{"compound": "solution-phase equilibrium [ZrF(OH)(H2O)6]²⁺ ⇌ [ZrF(OH)2(H2O)4]⁺ + H⁺ + H2O (solvent: water)", "method": "PBE0-D3(BJ)/SMD//B3LYP-D4 with 12 explicit outer waters", "remark": "the same calculation in ωB97M-V/SMD missed its lab check; the method's mean absolute error on like measurements is 2.2 log units", "−log Ka at 25 °C": 1.3}
{"compound": "deprotonation of [AsO(OH)3] to [AsO2(OH)2]⁻ and H⁺ in aqueous solution", "method": "r2SCAN-D4/SMD//B3LYP-D4 with no outer waters and a literature proton hydration energy", "remark": "the same calculation in ωB97M-V/SMD missed its lab check; the method's mean absolute error on like measurements is 4.0 log units", "−log Ka at 25 °C": 4.3}
{"compound": "aqueous reaction of [SiF4(OH)]⁻ with H2O to give [SiF4(OH)2]²⁻ and H⁺", "method": "DLPNO-CCSD(T)/CBS//B3LYP-D4 plus ωB97M-V/SMD solvation with no outer waters and a literature proton hydration energy", "remark": "the same calculation in ωB97M-V/SMD missed its lab check; the method's mean absolute error on like measurements is 4.4 log units", "−log Ka at 25 °C": 18.5}
{"compound": "deprotonation of [ZnCl2(H2O)2] to [ZnCl2(OH)(H2O)]⁻ and H⁺ in aqueous solution", "method": "r2SCAN-D4/SMD//B3LYP-D4 with 12 explicit outer waters", "remark": "the same calculation in ωB97M-V/SMD missed its lab check; the method's mean absolute error on like measurements is 2.6 log units", "−log Ka at 25 °C": 6.7}
{"compound": "reaction [Ru(OH)(H2O)5]⁺(aq) ⇌ [Ru(OH)2(H2O)4](aq) + H⁺(aq)", "method": "PBE0-D3(BJ)/SMD//B3LYP-D4 with 12 explicit outer waters", "remark": "the same calculation in ωB97M-V/SMD missed its lab check; the method's mean absolute error on like measurements is 2.2 log units", "−log Ka at 25 °C": 8.6}
{"compound": "deprotonation of aqueous [Al(H2O)6]³⁺ to give [Al(OH)(H2O)5]²⁺ and H⁺", "method": "ωB97M-V/C-PCM//B3LYP-D4 with no outer waters and a literature proton hydration energy", "remark": "the same calculation in ωB97M-V/SMD missed its lab check", "−log Ka at 25 °C": -8.6}
{"compound": "reaction [Y(OH)2(H2O)5]⁺(aq) ⇌ [Y(OH)3(H2O)4](aq) + H⁺(aq)", "method": "r2SCAN-D4/SMD//B3LYP-D4 with no outer waters and a literature proton hydration energy", "remark": "the same calculation in ωB97M-V/SMD missed its lab check; the method's mean absolute error on like measurements is 4.0 log units", "−log Ka at 25 °C": 12.7}
{"compound": "H⁺ release in aqueous medium ([Bi(OH)3] + H2O ⇄ [Bi(OH)4]⁻ + H⁺)", "method": "ωB97M-V/C-PCM//B3LYP-D4 with no outer waters and a literature proton hydration energy", "remark": "the same calculation in ωB97M-V/SMD missed its lab check", "−log Ka at 25 °C": 14.9}
{"compound": "deprotonation of aqueous [Ru(C2H8N2)(H2O)4]³⁺ to give [Ru(C2H8N2)(OH)(H2O)3]²⁺ and H⁺", "system": "ligand, in any protonation state: ethylenediamine", "method": "PBE0-D3(BJ)/SMD//B3LYP-D4 with no outer waters and a literature proton hydration energy", "remark": "the same calculation in ωB97M-V/SMD missed its lab check; the method's mean absolute error on like measurements is 4.1 log units", "−log Ka at 25 °C": -2.8}
{"compound": "aqueous reaction of [WOF5]⁻ with H2O to give [WOF5(OH)]²⁻ and H⁺", "method": "ωB97M-V/SMD//B3LYP-D4 with no outer waters and a literature proton hydration energy", "remark": "this method missed its lab check; the method's mean absolute error on like measurements is 4.1 log units", "−log Ka at 25 °C": 10.8, "ΔrG° at 25 °C [kJ/mol]": 61.7}
{"compound": "aqueous equilibrium [Ge(C4H4O6)(OH)3(H2O)]⁻ ⇌ [Ge(C4H3O6)(OH)3]²⁻ + H2O + H⁺", "system": "ligand, in any protonation state: L-tartrate", "method": "r2SCAN-D4/SMD//B3LYP-D4 with no outer waters and a literature proton hydration energy", "remark": "the same calculation in ωB97M-V/SMD missed its lab check; the method's mean absolute error on like measurements is 4.0 log units", "−log Ka at 25 °C": 1.7}
{"compound": "[SbF(OH)5]⁻ = [SbOF(OH)4]²⁻ + H⁺ (aqueous)", "method": "r2SCAN-D4/SMD//B3LYP-D4 with no outer waters and a literature proton hydration energy", "remark": "the same calculation in ωB97M-V/SMD missed its lab check; the method's mean absolute error on like measurements is 4.0 log units", "−log Ka at 25 °C": 21.1}
{"compound": "aqueous equilibrium [Cu(C6H5O7)(H2O)3]⁻ ⇌ [Cu(C6H5O7)(OH)(H2O)]²⁻ + H2O + H⁺", "system": "ligand, in any protonation state: citrate", "method": "r2SCAN-D4/SMD//B3LYP-D4 with no outer waters and a literature proton hydration energy", "remark": "the same calculation in ωB97M-V/SMD missed its lab check; the method's mean absolute error on like measurements is 4.0 log units", "−log Ka at 25 °C": 8.9}
{"compound": "aqueous protolytic equilibrium [Cd(C2H3N3)(H2O)5]²⁺ ⇄ [Cd(C2H2N3)(H2O)5]⁺ + H⁺", "system": "ligand, in any protonation state: 1,2,4-triazole", "method": "r2SCAN-D4/SMD//B3LYP-D4 with 12 explicit outer waters", "remark": "the same calculation in ωB97M-V/SMD missed its lab check; the method's mean absolute error on like measurements is 2.6 log units", "−log Ka at 25 °C": 5.6}
{"compound": "the aqueous equilibrium [SnCl2(OH)2(H2O)2] ⇌ [SnCl2(OH)3(H2O)]⁻ + H⁺", "method": "r2SCAN-D4/SMD//B3LYP-D4 with no outer waters and a literature proton hydration energy", "remark": "the same calculation in ωB97M-V/SMD missed its lab check; the method's mean absolute error on like measurements is 4.0 log units", "−log Ka at 25 °C": 1.5}
{"compound": "the aqueous equilibrium [Fe(OH)2(H2O)3] ⇌ [Fe(OH)3(H2O)]⁻ + H2O + H⁺", "method": "ωB97M-V/SMD//B3LYP-D4 with no outer waters and a literature proton hydration energy", "remark": "this method missed its lab check; the method's mean absolute error on like measurements is 4.1 log units", "−log Ka at 25 °C": 12.7, "ΔrG° at 25 °C [kJ/mol]": 72.6}